Computed values

formula; space group; method; result
Zn6Zr2Y; P6/mmm; r2SCAN; "interband ε2 (3 eV) 8.4; interband ε2 (5 eV) 10"
Pt2AgS3; P-3m1; r2SCAN; "field gradient Vzz (Ag) -2.40 ×10²¹ V/m²; field gradient's asymmetry (Ag) 0.00; field gradient Vzz (S) -6.27 ×10²¹ V/m²; field gradient's asymmetry (S) 0.64; quadrupole coupling size (S) 10.5 MHz; highest NQR line (S) 5.62 MHz"
Ru2FeZr3; P4/mmm; r2SCAN; resistivity times mean free path along worst axis 35.7 ×10⁻¹⁶ Ω m²
SnBa6Te3I2; C2/m; r2SCAN+rVV10; computed least direct gap with spin-orbit coupling 0.32 eV